MgSe2Te2Zn3 (space group Amm2) by DFT-r2SCAN (remark: without LO-TO splitting) → highest optical phonon frequency at Γ 289 cm-1
AlHKSb (space group R3m), +2% biaxial strain in (0001), no Poisson relaxation by r2SCAN+SOC → theoretical lowest direct bandgap 1.973 eV
B2 CoGa, applied [001]–[110] shear of +6.75% by DFT-PBEsol → theoretical electronic band gap 0.00 eV
Nb2PtS8Ti (space group P3m1), biaxially strained by +1.2% in the (0001) plane by DFT (LDA) → volume per atom 18.1 Å^3/atom
S2Sc3Se2 (space group C2/m) by DFT-r2SCAN (remark: without LO-TO splitting) → highest optical phonon frequency at Γ 316 cm-1
AlCo4Ga3Y2 (space group Amm2), in the Y2Rh4AlGa3 lattice by optB86b-vdW → theoretical electronic band gap 0.00 eV
Sc2AsN (space group P4/mmm) by revTPSS → DOS within ~0.4 eV of EF 0.095 states/eV per atom
B19 MoIr (space group Pmma), +2% biaxial strain in the (001) plane by DFT-PBEsol (remark: doubtful: differences from other cells or methods may come from unequal k-meshes, smearings or other settings) → lowest Γ-point phonon frequency excluding acoustic modes (imaginary reported as negative) 79.02 cm-1
CoPt7 (space group Fm-3m) by PET-OMat-S (machine-learned potential) (remark: without LO-TO splitting) → highest optical phonon frequency at Γ 193 cm-1
HfO4Si (space group F-43m) by DFT-r2SCAN → lowest Γ-point phonon frequency excluding acoustic modes (imaginary reported as negative) 47.62 cm-1
Al2AsIn2P3 (space group R3m), biaxially strained by -1.5% in the (0001) plane by DD-r2SCANH → theoretical lowest direct bandgap 1.874 eV
Hg3Cd5S5Se3 (space group P3m1) by PET-MAD-S 1.6 (machine-learned potential) → modulus of rigidity (Hill average) 14.21 GPa, VRH-averaged elastic modulus E 39.20 GPa, C11 74.28 GPa, C12 47.93 GPa, C13 39.65 GPa, C33 83.24 GPa
As3Ga2N3Sb4 (space group Pmm2), in the Ga2Al4N3As3 lattice by DFT-PBEsol (remark: without LO-TO splitting) → highest optical phonon frequency at Γ 659 cm-1
F6KTa (space group R-3) by DFT-HSE06 → theoretical lowest direct bandgap 8.691 eV
CN3TaTi3 (space group P4/mmm) by SevenNet-l3i5 (machine-learned potential) → modulus of rigidity (Hill average) 136.6 GPa, VRH-averaged elastic modulus E 350.7 GPa, C11 507.2 GPa, C12 159.6 GPa, C13 144.3 GPa, C33 523.7 GPa
In2Al2NSb3 (space group P-4m2) by GAM → volume per atom 28.4 Å^3/atom